At the MACE-MPA-0 (machine-learned potential) level, NaTi2CAs (P4mm) (-1.2% uniaxial strain along [100]) shows a volume of 20 Å^3/atom. At the PBE level, Ti4MoCAs4 (P3m1) shows a near-Fermi-level density of states (DOS, window half-width ≈ 0.2 eV) of 0.849 states/eV per atom, a spin polarization near E_F of -12.62 % and a maximum site-projected spin moment of 0.496 μ_B.